Computed values

Crystal, Space group, System, measured, Method, Remark, Result
AgTi, Pmma, -2.4% biaxial strain in the (010) plane, -, DFT (r2SCAN), -, N(E) within ~0.2 eV of EF 0.746 states/eV per atom; average electron speed at the Fermi level 3.835 10⁵ m/s; spin polarization around the Fermi energy -4.81 %; largest local magnetic moment (spin contribution) 1.103 μB; half-trace of the in-plane stress tensor (compression negative) -3.954 GPa
HfZr2Cu, P4/mmm, +1.6% biaxial strain in the (001) plane, -, rMS-RPBEl, -, N(E) within ~0.2 eV of EF 0.927 states/eV per atom; average electron speed at the Fermi level 2.852 10⁵ m/s; E_strained − E_unstrained 4.459 meV atom⁻¹; half-trace of the in-plane stress tensor (compression negative) 2.176 GPa
V2WMoSi4, Pmm2, -, -, DFT (PBEsol), -, N(E) within ~0.2 eV of EF 0.665 states/eV per atom
PdIrSc2, P4/mmm, -, -, rev-vdW-DF2, -, N(E) within ~0.2 eV of EF 0.518 states/eV per atom; average electron speed at the Fermi level 5.242 10⁵ m/s
Sc4AsSe3, Cmmm, +1% biaxial strain in the (001) plane, -, DFT-LDA, -, N(E) within ~0.2 eV of EF 0.506 states/eV per atom
Sn2Pd3Ag2, R3m, on the lattice of Mg2Pd3Sn2, -, hybrid DFT (HSE06), -, N(E) within ~0.2 eV of EF 0.261 states/eV per atom
D03-ordered triiron aluminide, -, -, "ordered moment = 1.46 μB (for Fe, Fe II site, average)", DFT (PBEsol), -, N(E) within ~0.2 eV of EF 0.894 states/eV per atom; average electron speed at the Fermi level 2.378 10⁵ m/s; spin polarization around the Fermi energy -32.17 %; largest local magnetic moment (spin contribution) 2.351 μB
Pt2HfSe3Te3, P3m1, -, -, BEEF-vdW, -, N(E) within ~0.2 eV of EF 0.244 states/eV per atom
ZrTiCo2Cu2In2, P-4m2, "+1.6% biaxial strain in the (110) plane, other dimensions held", -, DFT (PBEsol), -, N(E) within ~0.2 eV of EF 0.933 states/eV per atom; E_strained − E_unstrained 7.529 meV atom⁻¹; half-trace of the in-plane stress tensor (compression negative) 4.887 GPa
Ta2Si3C4Ge, I-4m2, -, -, hybrid DFT (HSE06), -, N(E) within ~0.2 eV of EF 0.402 states/eV per atom
LuAsTe, P4/nmm, -, -, AM05, -, N(E) within ~0.2 eV of EF 0.356 states/eV per atom
Cu3InPd2, P4/mmm, -, -, HISS, -, N(E) within ~0.2 eV of EF 0.190 states/eV per atom
MnP-type nickel monosilicide, -, +2% uniaxial strain along [100], -, DFT (PBEsol), -, N(E) within ~0.2 eV of EF 0.250 states/eV per atom; E_strained − E_unstrained 2.675 meV atom⁻¹; uniaxial stress (tension positive) 3.691 GPa
Ta2Ge3, I4/mmm, -, -, optPBE-vdW, -, N(E) within ~0.2 eV of EF 0.480 states/eV per atom
Cu4AuZr, F-43m, -, -, r2SCAN+SOC, -, N(E) within ~0.2 eV of EF 0.532 states/eV per atom
Ag7Ir, Fm-3m, -, -, r2SCAN+rVV10, -, N(E) within ~0.2 eV of EF 0.363 states/eV per atom
Ru2MoNb3, Cmmm, -, -, BEEF-vdW, -, N(E) within ~0.2 eV of EF 0.804 states/eV per atom
GaCu2Rh, P4/mmm, +2% uniaxial strain along [110], -, DFT (PBEsol), -, N(E) within ~0.2 eV of EF 0.242 states/eV per atom; average electron speed at the Fermi level 6.371 10⁵ m/s; E_strained − E_unstrained 3.798 meV atom⁻¹; uniaxial stress (tension positive) 4.630 GPa
AgRh2Sc3, P4/mmm, -, -, rev-vdW-DF2, doubtful, N(E) within ~0.2 eV of EF 0.556 states/eV per atom
TiW4C5, Amm2, -, -, DFT (r2SCAN), -, N(E) within ~0.2 eV of EF 0.522 states/eV per atom
AlTiSr2O6, Fm-3m, -, -, HSE12+SOC, -, N(E) within ~0.2 eV of EF 0.310 states/eV per atom
MgZr3N, Pmmm, -1.2% uniaxial strain along [100], -, DFT-LDA, -, N(E) within ~0.2 eV of EF 0.628 states/eV per atom
RuAuZnSn, F-43m, -, -, r2SCAN+SOC, -, N(E) within ~0.2 eV of EF 0.710 states/eV per atom; average electron speed at the Fermi level 4.676 10⁵ m/s
ordered Sn0.25Ge0.75, R3m, +0.5% biaxial strain in the (0001) plane, -, DFT (PBEsol), -, N(E) within ~0.2 eV of EF 0.070 states/eV per atom; E_strained − E_unstrained 0.453 meV atom⁻¹; half-trace of the in-plane stress tensor (compression negative) 0.648 GPa
AgPdO2, Pmmm, "+2% biaxial strain in the (001) plane, other dimensions held", -, hybrid DFT (HSE06), -, N(E) within ~0.2 eV of EF 0.220 states/eV per atom; average electron speed at the Fermi level 4.841 10⁵ m/s; E_strained − E_unstrained 9.121 meV atom⁻¹; half-trace of the in-plane stress tensor (compression negative) 5.140 GPa
A15 Nb3Sn, Pm-3n, +1.6% uniaxial strain along [001], -, r2SCAN-L, -, N(E) within ~0.2 eV of EF 1.299 states/eV per atom
V4CN, P-3m1, on the lattice of Ta4CN, -, BEEF-vdW, -, N(E) within ~0.2 eV of EF 0.887 states/eV per atom
PdHfHg, P4/nmm, -, -, r2SCAN+SOC, -, N(E) within ~0.2 eV of EF 0.494 states/eV per atom
V3B4, Immm, -, -, r2SCAN+D3(BJ)-ATM, -, N(E) within ~0.2 eV of EF 0.379 states/eV per atom
Rh5Pt, P-62m, -, -, optB88-vdW, -, N(E) within ~0.2 eV of EF 1.827 states/eV per atom
VTaB4, P6/mmm, -, -, DFT (PBEsol), -, N(E) within ~0.2 eV of EF 0.384 states/eV per atom; free-carrier plasma energy averaged over all directions 6.572 eV; intraband plasma frequency ωp (E ∥ ab) 6.752 eV; c-axis Drude plasma frequency 6.195 eV; ⟨ρλ⟩ (orientational average) 7.101 10⁻¹⁶ Ω m²; basal-plane ρλ 6.735 10⁻¹⁶ Ω m²
Zn2CaBaGe2, P-3m1, -, -, DFT (PBEsol), -, N(E) within ~0.2 eV of EF 0.197 states/eV per atom; G_Hill 36.02 GPa; isotropic Young's modulus in the Voigt–Reuss–Hill (VRH) scheme 86.80 GPa; single-crystal elastic constant C11 125.8 GPa; single-crystal elastic constant C12 24.09 GPa; single-crystal elastic constant C13 32.66 GPa